According to r2SCAN, Cu₅KS₃ (#125) has a formation energy of -0.41 eV per atom.
At the r2SCAN+rVV10 level, a (100)-oriented surface of antiperovskite InNi₃N (no spin) shows a γ_surf of 1.58 J m-2.
At the r2SCAN level, YScNi (P4/mbm) (remark: the magnetic order is undecided) shows a net spin moment of 0.28 μ_B/atom.
According to r2SCAN, NbPt5Si (P4/mmm) has a net spin moment of 0.00 μ_B/atom.
At the Quantum ESPRESSO (PBE, equivalent core) level, H3CO–Si(O)(O)–Si–F dimers at −1% strain shows a Si(2p) core-electron binding energy shift at the right atom of 1.25 eV.
According to VASP (LAK), the AlGaAs₂/GaAs heterostructure with an anion-first interface and −0.4% strain in GaAs (remark: positive if it keeps its carrier in the second material) has a valence-band offset ΔE_v of 0.295 eV and a conduction-band offset ΔE_c of 0.0738 eV.
At the DFT code (PBEsol) level, Si: silicon with 1 H added and 2 Si removed, in charge state −1, structure dafea8 shows an energy difference ΔE with respect to the starting configuration of -0.55 eV.
At the r2SCAN+rVV10 level, the (001) surface of NaThPb4 (P4/mmm) shows a work function φ of 2.34 eV.
According to r2SCAN, RhCrSb (#62) has a theoretical density of 8.65 g cm⁻³, an E_coh per atom of 4.07 eV per atom and a N(E_F) of 0.303 per eV per atom.
According to r2SCAN, Pd₂Sr₃As₃ (#63) has a net spin moment of 0.00 μ_B/atom.
According to r2SCAN, Rh₄RaGe₃ (#123) has a formation energy of -0.62 eV per atom.
According to r2SCAN, LaDyRu2Si2 (P4/nmm) has an atomic volume of 20.5 Å³/atom.